Computed values

Task: estimate the r2SCAN+SOC result for the (100) face of Cd<sub>3</sub>S<sub>2</sub>Te (space group Imm2) (8.5 Å thick).
Answer: valence band maximum below the vacuum level 5.91 eV

Q: What does HSE06 hybrid DFT give for a 2D form of YGaI<sub>4</sub> (space group C2/m) (layer count 1) (remark: doubtful)?
A: The m<sub>e</sub>* is 0.65 m_e.

Task: estimate the HISS result for the (100) face of BaAg<sub>2</sub>SiSe<sub>2</sub>Te<sub>2</sub> (space group C2) (3.7 Å thick).
Answer: calculated lowest direct bandgap 2.893 eV

Task: estimate the DFT-LDA result for the (101) face of Cr<sub>3</sub>B<sub>2</sub> (space group P4/mbm) (7.6 Å thick) (remark: doubtful: it includes the strain energy of another functional's geometry).
Answer: specific surface energy 4.33 J m⁻²

Task: estimate the r2SCAN meta-GGA result for a neutral missing In atom (site 2 of 4) in In<sub>4</sub>Al<sub>3</sub>P<sub>6</sub>As (space group R3m) (supercell size: 42 atoms).
Answer: calculated energy separation between the highest filled and lowest empty states 0.000 eV

Q: What does MACE-MPA-0 (machine-learned potential) give for Ru<sub>5</sub>Ni<sub>3</sub> (space group C2/m)?
A: The incompressibility is 265 GPa.

Task: estimate the r2SCAN+SOC result for a neutral missing Ti atom (site 3 of 4) in Ti<sub>4</sub>WAl<sub>2</sub>C<sub>3</sub> (space group R3m) (40-atom simulation cell, with respect to the elemental phases) (remark: doubtful: it includes the strain energy of another functional's geometry).
Answer: formation enthalpy 5.77 eV

Q: What does rev-vdW-DF2 give for CdSnO<sub>2</sub> (space group Pmm2)?
A: The calculated widest gap in the density of states around E<sub>F</sub> is 0.391 eV.

Q: What does r2SCAN meta-GGA give for CrRh3 (space group Pm-3m)?
A: The calculated VBM–CBM gap is 0.00 eV.

Task: estimate the r2SCAN+rVV10 result for a neutral Fe interstitial in BaOsFeO6 (space group P312) (27-atom cell, from the pure elements) (remark: doubtful: it includes the strain energy of another functional's geometry).
Answer: formation enthalpy -0.89 eV

Task: estimate the HISS result for a (111) thin film of ordered W<sub>0.5</sub>Mo<sub>0.5</sub> (approximately 7 Å thick).
Answer: density of states within about 0.2 eV of the Fermi energy 0.657 states/eV per atom

Task: estimate the HSE06 hybrid DFT result for the (100) face of PbTe<sub>2</sub> (space group I4/mcm) (6.9 Å thick) (remark: doubtful).
Answer: calculated lowest direct bandgap 0.652 eV

Q: What does BEEF-vdW give for the (110) face of Hf<sub>4</sub>CuZn<sub>3</sub> (space group P4/mmm) (6.8 Å thick) (remark: doubtful)?
A: The density of states within about 0.2 eV of the Fermi energy is 1.058 states/eV per atom.

Task: estimate the vdW-DF3-opt1 result for a Sb-on-Ge substitution (site 2 of 5) in Ge<sub>5</sub>Si<sub>2</sub>C<sub>9</sub> (space group P1) (1/15 substitution).
Answer: density of states within about 0.4 eV of the Fermi energy 0.162 states/eV per atom

Task: estimate the DFT (PBEsol) result for an O-on-F substitution (site 1 of 2) in NaCoF<sub>3</sub> (space group Cmcm) (1/18 substitution) (remark: doubtful).
Answer: substitution energy 1.19 eV

Q: What does MACE-MPA-0 (machine-learned potential) give for the (10-10) face of CrRh<sub>5</sub> (space group P-62m) (4.0 Å thick)?
A: The specific surface energy is 2.38 J m⁻².